Computed values

Within r2SCAN+rVV10, Ir/Cu(100) (single adatom, 3% biaxial compression) is found to have a closest Cu separation at the energetically most favourable adsorption site of 2.39 angstrom, an adsorption height at the most stable site, measured from the clean surface's topmost atom of 1.65 angstrom, a Bader charge in the ground-state adsorption site of -0.49 e and a magnitude of the adatom's Hirshfeld magnetic moment (spin only) at the lowest-energy site of 0.57 μB.